Calculated properties

Compound & System & Functional & Remark & a$_{iso}$(²³Na) [MHz] & Axial component (A∥ − A$_{iso}$)/2 of the sodium-23 hyperfine tensor [MHz] \\
\hline
diamond (carbon) & Na substitutional, charge -1, spin 1, about C2v symmetry, nucleus: Na with 12 C at 1.87 to 2.57 Å, part of the defect, 1.87 Å from the atom with the most spin & r²SCAN on HSE06 geometries & the isotropic part lacks core polarization & -13.2 & -17.2 \\